Calculated properties

We ran PBE on GdScO3 [#62] (biaxially strained by +3% in the (001) plane) and found that its first-shell Gd bond distance (max.) is 2.985 angstrom and its lattice strain Δd/d0 of the (001) planes is -2.383 %.